compound & space group & functional & magnetic moment [μ_B/atom] \\
\hline
Sr2SbBr & R-3m & r2SCAN+rVV10 & 0.00 \\
Mg2NbN3 & C2/c & r²SCAN & 0.00 \\